First-principles data

ordered PbZr₀.₅Ti₀.₅O₃ in #38
functional: DFT (PBEsol)
heat of formation: -2.44 eV/atom

C1 Hf4 N1 in #13
functional: DFT-LDA
heat of formation: -1.18 eV/atom

barium lanthanum tantalum oxide Ba₂LaTaO₆ in #38
functional: DFT (PBE)
heat of formation: -2.98 eV/atom

Ru2PdNiSi4 in Pm
functional: SCAN
remark: doubtful: it includes the strain energy of another functional's geometry
heat of formation: -0.62 eV/atom

ordered Na₀.₅Li₀.₅BH₄ in #38
functional: PET-MAD-S 1.6 (machine-learned potential)
heat of formation: -0.31 eV/atom

C3 Ge1 W4 in #215
functional: DFT (r2SCAN)
remark: doubtful: it includes the strain energy of another functional's geometry
heat of formation: 0.44 eV/atom

titanium orthosilicate in #113
functional: r²SCAN+D3(BJ)-ATM
heat of formation: -3.06 eV/atom

Al1 B1 N1 Sb1 in #187
functional: PET-MAD-S 1.6+D3(BJ) (machine-learned potential)
heat of formation: 0.26 eV/atom

SiGe5Sb8 in Pm
functional: DFT (r2SCAN)
heat of formation: 0.32 eV/atom

rubidium iron tin oxide RbFeSn₃O₈ in #8
functional: PBE+U
heat of formation: -2.02 eV/atom

caesium hexafluorogermanate in #225
functional: PET-MAD-S 1.6+D3(BJ) (machine-learned potential)
heat of formation: -3.06 eV/atom

Ti-W-Cu compound Ti₂W₃Cu in #5
functional: DFT-LDA
heat of formation: 0.21 eV/atom

Cl3 Ge2 N3 Zn2 in #146
functional: DFT (PBEsol)
heat of formation: -0.34 eV/atom

Br1 Ni3 P1 Sb2 in #5
functional: DFT-LDA
remark: doubtful: it includes the strain energy of another functional's geometry
heat of formation: -0.14 eV/atom

ordered Sn₀.₅Si₀.₅O₂ in #82
functional: DFT (PBE)
heat of formation: -2.05 eV/atom

ordered InP₀.₅As₀.₅ in #156, P3m1 order with 33% unlike pairs
functional: DFT (PBE)
remark: doubtful: it includes the strain energy of another functional's geometry
heat of formation: -0.21 eV/atom

ordered Si₀.₅Ge₀.₅ in #44
functional: AM05
heat of formation: 0.02 eV/atom

GeBi2S2Te2 in Imm2
functional: DFT (PBE)
heat of formation: -0.13 eV/atom

ordered Ge₀.₇₅Si₀.₂₅ in #186
functional: SevenNet-l3i5 (machine-learned potential)
heat of formation: 0.02 eV/atom

Ge2 S3 Sn1 in #139
functional: DFT (PBE)
heat of formation: -0.25 eV/atom

LaFe5Sn in P63/mmc
functional: DFT (PBE)
heat of formation: -0.04 eV/atom

Mg-Sc compound Mg₂Sc in #194
functional: MACE-MPA-0 (machine-learned potential)
heat of formation: 0.02 eV/atom

In1 S2 Se2 Ta1 in #6
functional: r²SCAN+D3(BJ)
heat of formation: -0.82 eV/atom

hafnium vanadium nitride HfVN₂ in #123
functional: DFT (PBE)
heat of formation: -1.32 eV/atom